Relaxed structures from a DFT study of the CsCl-type RuAl(110) / one sheet of h-BN / CsCl-type RuAl(110) junction

They can include metastable forms and reference structures, such as a clean host or a free molecule. Learned potentials proposed many of the starting structures, and made any amorphous part.

One of the parted halves (25 Al and 25 Ru atoms), relaxed in r2SCAN+rVV10 with the first 20 atoms held:
50
Lattice="4.2705 0 0 0 14.9439 0 0 0 36" pbc="T T F"
Ru 2.135 0 6.5
Al 0 1.494 6.5
Ru 2.135 2.989 6.5
Al 0 4.483 6.5
Ru 2.135 5.978 6.5
Al 0 7.472 6.5
Ru 2.135 8.966 6.5
Al 0 10.461 6.5
Ru 2.135 11.955 6.5
Al 0 13.45 6.5
Ru 0 0 8.593
Al 2.135 1.494 8.593
Ru 0 2.989 8.593
Al 2.135 4.483 8.593
Ru 0 5.978 8.593
Al 2.135 7.472 8.593
Ru 0 8.966 8.593
Al 2.135 10.461 8.593
Ru 0 11.955 8.593
Al 2.135 13.45 8.593
Ru 2.136 0 10.677
Al 0.001 1.494 10.669
Ru 2.136 2.989 10.677
Al 0.001 4.483 10.669
Ru 2.136 5.978 10.678
Al 0.001 7.472 10.669
Ru 2.136 8.967 10.677
Al 0.001 10.461 10.669
Ru 2.136 11.955 10.677
Al 0.001 13.45 10.67
Ru 0.002 0 12.747
Ru 0.003 2.989 12.746
Ru 0.002 5.978 12.746
Ru 0.002 8.967 12.746
Ru 0.003 11.955 12.746
Al 2.138 1.495 12.769
Al 2.138 4.484 12.769
Al 2.137 7.472 12.769
Al 2.138 10.461 12.769
Al 2.138 13.45 12.769
Ru 2.137 0 14.843
Al 0.002 1.495 14.818
Ru 2.137 2.989 14.843
Al 0.002 4.484 14.818
Ru 2.138 5.978 14.842
Al 0.003 7.473 14.818
Ru 2.138 8.967 14.842
Al 0.003 10.461 14.818
Ru 2.138 11.955 14.842
Al 0.003 13.449 14.819

One of the parted halves (25 Al and 25 Ru atoms, net moment 4.8 μB), relaxed in r2SCAN+rVV10 with the first 20 atoms held:
50
Lattice="4.2705 0 0 0 14.9439 0 0 0 36" pbc="T T F"
Ru 2.135 0 6.5
Al 0 1.494 6.5
Ru 2.135 2.989 6.5
Al 0 4.483 6.5
Ru 2.135 5.978 6.5
Al 0 7.472 6.5
Ru 2.135 8.966 6.5
Al 0 10.461 6.5
Ru 2.135 11.955 6.5
Al 0 13.45 6.5
Ru 0 0 8.593
Al 2.135 1.494 8.593
Ru 0 2.989 8.593
Al 2.135 4.483 8.593
Ru 0 5.978 8.593
Al 2.135 7.472 8.593
Ru 0 8.966 8.593
Al 2.135 10.461 8.593
Ru 0 11.955 8.593
Al 2.135 13.45 8.593
Ru 2.135 0 10.677
Al 0 1.494 10.673
Ru 2.135 2.989 10.677
Al 0 4.483 10.673
Ru 2.135 5.978 10.677
Al 0 7.472 10.673
Ru 2.135 8.967 10.677
Al 0 10.461 10.673
Ru 2.135 11.955 10.677
Al 0 13.45 10.673
Ru 0 0 12.755
Al 2.135 1.494 12.765
Ru 0 2.989 12.754
Al 2.135 4.483 12.765
Ru 0 5.978 12.753
Al 2.135 7.472 12.764
Ru 0 8.966 12.754
Al 2.135 10.461 12.765
Ru 0 11.956 12.754
Al 2.136 13.45 12.764
Ru 2.135 -0.001 14.846
Al 0 1.495 14.826
Ru 2.135 2.988 14.845
Al 0 4.483 14.825
Ru 2.135 5.978 14.844
Al 0 7.472 14.825
Ru 2.136 8.967 14.845
Al 0 10.461 14.825
Ru 2.135 11.956 14.845
Al 0 13.45 14.825

One of the parted halves (25 Al, 12 B, 12 N and 25 Ru atoms), relaxed in r2SCAN+rVV10 with the first 20 atoms held:
74
Lattice="4.2705 0 0 0 14.9439 0 0 0 36" pbc="T T F"
Ru 2.142 -0.001 26.635
Al 0.007 1.494 26.635
Ru 2.142 2.988 26.635
Al 0.007 4.483 26.635
Ru 2.142 5.977 26.635
Al 0.007 7.471 26.635
Ru 2.142 8.966 26.635
Al 0.007 10.46 26.635
Ru 2.142 11.954 26.635
Al 0.007 13.449 26.635
Ru 0.007 -0.001 28.728
Al 2.142 1.494 28.728
Ru 0.007 2.988 28.728
Al 2.142 4.483 28.728
Ru 0.007 5.977 28.728
Al 2.142 7.471 28.728
Ru 0.007 8.966 28.728
Al 2.142 10.46 28.728
Ru 0.007 11.954 28.728
Al 2.142 13.449 28.728
N 0.005 10.465 16.847
N 2.141 9.208 16.938
B 2.848 10.465 16.887
N 2.141 11.722 16.933
B 0.712 9.216 16.977
B 0.712 11.714 16.97
N 0.005 7.976 17.196
B 2.846 7.974 17.177
N 0.005 12.955 17.183
B 2.846 12.957 17.167
N 2.143 6.738 17.434
N 2.143 14.191 17.425
B 0.717 14.156 17.549
B 0.718 6.774 17.559
B 2.842 0.45 17.82
B 2.842 5.535 17.828
N 0.007 0.424 17.955
N 2.149 1.715 17.977
N 2.15 4.27 17.983
N 0.008 5.561 17.962
N 0.011 2.992 18.131
B 2.846 2.992 18.115
B 0.714 1.699 18.189
B 0.713 4.284 18.195
Ru 0.006 0.019 20.285
Ru 0.003 5.96 20.287
Ru 0.005 2.989 20.353
Al 2.14 7.451 20.446
Ru 0.002 8.96 20.371
Al 2.137 10.46 20.416
Ru 0.004 11.96 20.372
Al 2.141 13.47 20.444
Al 2.151 1.5 20.464
Al 2.15 4.478 20.463
Al 0.007 1.474 22.441
Al 0.007 4.502 22.442
Al 0.004 7.462 22.433
Al 0.004 10.46 22.432
Al 0.005 13.46 22.432
Ru 2.138 -0.001 22.491
Ru 2.139 2.989 22.494
Ru 2.137 5.977 22.492
Ru 2.139 8.968 22.483
Ru 2.139 11.953 22.483
Ru 0.003 8.965 24.538
Ru 0.003 11.956 24.538
Al 2.136 1.492 24.565
Ru 0.001 2.988 24.554
Al 2.136 4.484 24.566
Ru 0.001 5.979 24.554
Al 2.137 7.471 24.561
Al 2.139 10.46 24.56
Al 2.138 13.45 24.561
Ru 0.002 14.942 24.553

One of the parted halves (25 Al, 12 B, 12 N and 25 Ru atoms, net moment 4.3 μB), relaxed in r2SCAN+rVV10 with the first 20 atoms held:
74
Lattice="4.2705 0 0 0 14.9439 0 0 0 36" pbc="T T F"
Ru 2.142 -0.001 26.635
Al 0.007 1.494 26.635
Ru 2.142 2.988 26.635
Al 0.007 4.483 26.635
Ru 2.142 5.977 26.635
Al 0.007 7.471 26.635
Ru 2.142 8.966 26.635
Al 0.007 10.46 26.635
Ru 2.142 11.954 26.635
Al 0.007 13.449 26.635
Ru 0.007 -0.001 28.728
Al 2.142 1.494 28.728
Ru 0.007 2.988 28.728
Al 2.142 4.483 28.728
Ru 0.007 5.977 28.728
Al 2.142 7.471 28.728
Ru 0.007 8.966 28.728
Al 2.142 10.46 28.728
Ru 0.007 11.954 28.728
Al 2.142 13.449 28.728
N 0.02 10.465 16.845
N 2.156 9.208 16.935
B 2.863 10.465 16.885
N 2.156 11.723 16.931
B 0.727 9.216 16.972
B 0.727 11.715 16.968
N 0.02 7.975 17.188
B 2.86 7.974 17.173
N 0.02 12.956 17.181
B 2.861 12.958 17.166
N 2.157 6.739 17.435
N 2.157 14.192 17.427
B 0.732 6.775 17.558
B 0.732 14.157 17.55
B 2.856 0.45 17.825
B 2.856 5.537 17.833
N 0.021 0.424 17.959
N 2.163 1.715 17.984
N 2.163 4.271 17.989
N 0.022 5.562 17.964
N 0.025 2.993 18.134
B 2.86 2.993 18.125
B 0.727 1.7 18.193
B 0.727 4.285 18.197
Ru 0.01 0.008 20.284
Ru 0.007 5.972 20.286
Ru 0.009 2.99 20.353
Al 2.143 7.448 20.439
Ru 0.004 8.972 20.372
Al 2.139 10.461 20.406
Ru 0.006 11.951 20.371
Al 2.145 13.476 20.438
Al 2.156 1.502 20.464
Al 2.155 4.478 20.465
Al 0.009 1.473 22.441
Al 0.009 4.505 22.441
Al 0.007 7.461 22.445
Al 0.007 13.461 22.443
Ru 2.141 2.989 22.495
Ru 2.139 5.98 22.488
Ru 2.141 8.971 22.469
Al 0.006 10.461 22.459
Ru 2.141 11.952 22.468
Ru 2.139 14.942 22.487
Ru 0.004 8.963 24.543
Ru 0.004 11.959 24.542
Ru 0.003 0.001 24.556
Al 2.137 1.491 24.563
Ru 0.002 2.989 24.553
Al 2.137 4.486 24.564
Ru 0.002 5.977 24.556
Al 2.138 7.474 24.558
Al 2.14 10.461 24.557
Al 2.139 13.448 24.557
